First-principles data

Fe6CoAl (112) (No. 123) by r2SCAN meta-GGA → specific surface energy 2.4 J/m²
ZrTi2Ga4 (No. 139) by r2SCAN meta-GGA → atomic volume 17 Å³ per atom
MgAu2SnS4 (001) (No. 3) by r2SCAN meta-GGA (remark: may be polar) → specific surface energy 0.8 J/m²
NaCuO2 (C2/m) by r2SCAN meta-GGA → net magnetization 0.0 μB/atom
half-Heusler ThNiSn by r2SCAN+rVV10 → mass per unit volume 9.74 g/cm³, energy relative to competing phases -93 meV atom⁻¹, cohesive energy of the solid 5.64 eV atom⁻¹
BaS4O13 (No. 15) by HSE06 hybrid DFT → calculated smallest direct gap 7.05 eV
Th4Ge3N2 (C2/m) by r2SCAN meta-GGA → atomic volume 24 Å³ per atom
C2ONSF (Pca21), (001) surface by r2SCAN+D4 → specific surface energy 0.1 J/m²
YCuAl (P-62m), (21-31) surface by r2SCAN meta-GGA → specific surface energy 1.5 J/m²
CoZnGa (No. 129) by r2SCAN meta-GGA → net magnetization 0.0 μB/atom
Li2ZnGeO4 (No. 7) by r2SCAN meta-GGA → atomic volume 11 Å³ per atom
ZrSnO4 (No. 13) by HSE06 hybrid DFT → calculated smallest direct gap 5.47 eV, mass per unit volume 6.25 g/cm³, energy relative to competing phases 37 meV atom⁻¹